Calculated properties

Q: What does r2SCAN give for rhombohedral Ba<sub>2</sub>NiRhGa<sub>6</sub> in R-3m, No. 166?
A: The mean Bader basin volume (Ba) is 26.9 Å³, the mean Bader basin volume (Ni) is 17.4 Å³, the mean Bader basin volume (Rh) is 21.8 Å³ and the mean Bader basin volume (Ga) is 20.2 Å³.

Q: What does r²SCAN+rVV10 give for Cs2AlCl5 in P21/c, No. 14?
A: The mean Bader basin volume (Cs) is 38.7 Å³, the mean Bader basin volume (Al) is 4.5 Å³ and the mean Bader basin volume (Cl) is 36.1 Å³.

Task: estimate the r2SCAN result for tetragonal Ca<sub>2</sub>ScPt<sub>3</sub>Ge<sub>4</sub> in P-4m2, No. 115.
Answer: mean Bader basin volume (Ca) 13.9 Å³, mean Bader basin volume (Sc) 11.3 Å³, mean Bader basin volume (Pt) 26.2 Å³ and mean Bader basin volume (Ge) 19.5 Å³

Q: What does r2SCAN give for PdPt2In2 in C2/c?
A: The mean Bader basin volume (Pd) is 16.9 Å³, the mean Bader basin volume (Pt) is 19.7 Å³ and the mean Bader basin volume (In) is 14.8 Å³.

Task: estimate the r2SCAN result for tetragonal MgTiIr<sub>4</sub>Zn<sub>2</sub> in P4/mmm, No. 123.
Answer: mean Bader basin volume (Mg) 4.6 Å³, mean Bader basin volume (Ti) 8.3 Å³, mean Bader basin volume (Ir) 19.8 Å³ and mean Bader basin volume (Zn) 10.0 Å³

Q: What does r2SCAN give for Zr5BiP2 in I4/mcm?
A: The mean Bader basin volume (Zr) is 17.0 Å³, the mean Bader basin volume (Bi) is 31.9 Å³ and the mean Bader basin volume (P) is 21.2 Å³.

Task: estimate the r2SCAN result for monoclinic Sc<sub>3</sub>Cu<sub>2</sub>Al<sub>4</sub> in C2/m, No. 12.
Answer: mean Bader basin volume (Sc) 11.8 Å³, mean Bader basin volume (Cu) 23.6 Å³ and mean Bader basin volume (Al) 18.5 Å³

Task: estimate the r2SCAN result for tetragonal CaLaY<sub>2</sub>Ru in P4/mmm, No. 123.
Answer: mean Bader basin volume (Ca) 22.7 Å³, mean Bader basin volume (La) 33.1 Å³, mean Bader basin volume (Y) 33.5 Å³ and mean Bader basin volume (Ru) 45.2 Å³

Task: estimate the r²SCAN+rVV10 result for orthorhombic LiTlThTe<sub>3</sub> in Cmcm, No. 63.
Answer: mean Bader basin volume (Li) 3.8 Å³, mean Bader basin volume (Tl) 32.4 Å³, mean Bader basin volume (Th) 24.0 Å³ and mean Bader basin volume (Te) 46.2 Å³

Q: What does r2SCAN give for Ca2ScAg2 in P4/mbm?
A: The mean Bader basin volume (Ca) is 15.6 Å³, the mean Bader basin volume (Sc) is 24.9 Å³ and the mean Bader basin volume (Ag) is 37.2 Å³.

Q: What does r²SCAN+rVV10 give for C6H11Cl13N2Zn6 in C2?
A: The mean Bader basin volume (N) is 11.5 Å³, the mean Bader basin volume (H) is 6.7 Å³, the mean Bader basin volume (Zn) is 11.8 Å³, the mean Bader basin volume (C) is 9.8 Å³ and the mean Bader basin volume (Cl) is 30.7 Å³.

Q: What does r2SCAN give for tetragonal ordered TiNiPdIn<sub>0.5</sub>Al<sub>0.5</sub> in P-4m2, No. 115?
A: The mean Bader basin volume (Ti) is 10.0 Å³, the mean Bader basin volume (Ni) is 15.7 Å³, the mean Bader basin volume (Pd) is 20.2 Å³, the mean Bader basin volume (In) is 17.0 Å³ and the mean Bader basin volume (Al) is 7.3 Å³.

Task: estimate the r²SCAN+rVV10 result for monoclinic TlSbP<sub>2</sub>S<sub>6</sub> in P2<sub>1</sub>, No. 4.
Answer: mean Bader basin volume (Tl) 29.2 Å³, mean Bader basin volume (Sb) 21.7 Å³, mean Bader basin volume (P) 10.9 Å³ and mean Bader basin volume (S) 28.3 Å³

Task: estimate the r2SCAN result for cubic Au<sub>4</sub>BiSb in F-43m, No. 216.
Answer: mean Bader basin volume (Au) 19.8 Å³, mean Bader basin volume (Bi) 23.7 Å³ and mean Bader basin volume (Sb) 24.3 Å³

Q: What does r2SCAN give for orthorhombic Y<sub>2</sub>Zr<sub>5</sub>Ir<sub>3</sub> in Cmc2<sub>1</sub>, No. 36?
A: The mean Bader basin volume (Y) is 16.8 Å³, the mean Bader basin volume (Zr) is 17.1 Å³ and the mean Bader basin volume (Ir) is 33.2 Å³.

Q: What does r²SCAN+U give for monoclinic Li<sub>4</sub>Cr<sub>3</sub>VO<sub>8</sub> in P2/m, No. 10?
A: The mean Bader basin volume (Li) is 2.9 Å³, the mean Bader basin volume (Cr) is 7.5 Å³, the mean Bader basin volume (V) is 7.6 Å³ and the mean Bader basin volume (O) is 12.4 Å³.